Simulation summary

Calculations on Ru(CH2CHCHCH2)(CO)2 adsorbed on Ru(0001) with rev-vdW-DF2 yield a net Bader charge on the adsorbate of -0.61 e, a work function change on adsorption (one adsorbate per 1.02 nm²) of -0.43 eV and a highest harmonic wavenumber of the adsorbate of 3112 cm-1.
With rev-vdW-DF2, we obtain for CH2OH adsorbed on the Mo(110) surface precovered with 6.2 × 10^14 Br atoms/cm² (lateral cell area: 1.12 nm²) a net Bader charge on the adsorbate of -0.46 e, a work function change on adsorption of -0.08 eV and a highest harmonic wavenumber of the adsorbate of 3525 cm-1.